First-principles data

According to r2SCAN, Sc on Ga's site next to Si on Ga's site in wurtzite GaN in P63mc (charge +1, C1 symmetry, local vibrational mode: the 4th highest of 7, mainly a stretch of N-Si) (remark: may lie within the host's longitudinal optical band) has an isotope shift of the harmonic wavenumber (³⁰Si in place of ²⁸Si at the defect's Si) of -4.6 cm-1 and an isotope shift of the harmonic wavenumber (¹⁵N in place of ¹⁴N at an N 1.79 Å from the defect's Si) of -11.7 cm-1.